Compound	Space group	System	Theory	Remark	Result
Si-Si oxidation in SiH2F-SiH3 (Si cluster model) by aqueous H2O2 + HF	-	3 extra explicit H2O, preassociated etchant at 1 mol/L, concerted oxidation	PBE0-D3(BJ)/SMD//B3LYP-D4	this method missed its lab check; the change with temperature is unreliable	log10 of the Eyring rate per bond in s⁻¹ (80 °C, 1 mol/L of preassociated etchant) 1.5
amorphous HfO2	-	reaction Hf-O + H2S → Hf-SH + H-O of one molecule with one Hf-O bond, lowest found in a search over such bonds	r2SCAN on r2SCAN+rVV10 geometries	barely checked against measurements; a learned potential made the glass; probably about 0.2 eV too low, to judge by coupled cluster on molecules; the search is unsure in glasses with a metal; the molecule may have easier ways to react; the attacked bond doesn't fully break; a higher saddle may lie on the way	transition-state energy (relative to the free gas and the empty glass) 1.69 eV
a-InGaZnO (In:Ga:Zn = 1:4:1)	-	Ga atom (bonded to 4 O; 3.92 Å from the defect) at an O vacancy holding one H (charge +1; as H on metal; the missing O was bonded to 2 Ga and 1 Zn; nearest metals Zn at 1.6 Å, Ga at 1.7 Å, Ga at 3.1 Å, Ga at 3.1 Å and Ga at 3.3 Å)	r2SCAN	not checked against measurements; a learned potential made the glass; without the cell's charged background, about 0.2 eV higher per unit of positive charge; with the core hole its sign may differ	initial-state Ga 1s binding-energy shift (relative to its element's mean in the defect-free film) -0.08 eV; initial-state Ga 1s binding-energy shift (relative to the same atom without the defect) -0.43 eV
pristine Mo(110)	-	one impact of a neutral 5 eV F atom, impacting along the normal, in-plane distances 0.87 Å from the uppermost Mo and 0.84 Å from an Mo 2.1 Å below the top, at 0 K, when the force on the projectile peaks	r2SCAN	not checked against measurements; one trajectory, not a mean	potential energy (relative to the slab at rest and the projectile far away) 1.70 eV
formation of solid Mo5Si3 via 5 MoI4(g) + 16 SiH2I2(g) → Mo5Si3(s) + 13 SiI4(g) + 16 H2(g)	-	-	ωB97M-V with measured sublimation enthalpies and rev-vdW-DF2's formation energy of the solid	this method missed its lab check	reaction enthalpy at 298 K -17.27 eV
gaseous CrO2(OH)	-	name: hydroxodioxochromium	G0W0@ωB97X-D3(BJ)//ωB97X-D3(BJ)	not checked against measurements	binding energy of occupied level 1 (counted from the highest, with levels of like energy grouped) 10.8 eV; binding energy of occupied level 2 (counted from the highest, with levels of like energy grouped) 11.9 eV; binding energy of occupied level 3 (counted from the highest, with levels of like energy grouped) 12.8 eV; binding energy of occupied level 4 (counted from the highest, with levels of like energy grouped) 12.8 eV; binding energy of occupied level 5 (counted from the highest, with levels of like energy grouped) 13.7 eV; binding energy of occupied level 6 (counted from the highest, with levels of like energy grouped) 14.1 eV
amorphous SiO2 slab bearing 4.1 OH per square nanometer of surface	-	band of the Si-O stretch of OH bonded to Si (mixed with the motion of the slab's own bonds; bend of OH bonded to Si; 5 modes per cell) at the reacting site before the step O-H* + HfCl4 → O-HfCl3* + HCl, cell area 1.5 nm²	rev-vdW-DF2	not checked against measurements; one small patch, and a learned potential made the glass	infrared intensity (per cell, field normal to the surface) 220 km/mol
tetragonal IrO2	P4_2/mnm	vanadium at the Ir position, rich limits from the elemental reference phases or the onset of spontaneous vacancy formation, neglecting secondary compound phases	PBEsol on r2SCAN geometries	not checked against measurements	solution energy (Ir-rich, V from bulk V) -4.49 eV; solution energy (O-rich, V from bulk V) -7.14 eV